DFT results

When an O atom (bonded to 2 Ga and 1 Zn; 3.43 Å from the defect) at an O vacancy (charge 0; the missing O was bonded to 2 In, 1 Ga and 1 Zn; nearest metals Ga at 2.0 Å, Zn at 2.5 Å, In at 2.6 Å, In at 2.9 Å and Zn at 3.3 Å) in reduced-density amorphous InGaZnO4 (ρ = 4.75 g cm⁻³) is calculated with LAK on r2SCAN geometries (remark: such values missed their lab check; a learned potential made the glass), the ¹⁷O quadrupole coupling constant (C_Q) is 4.10 MHz.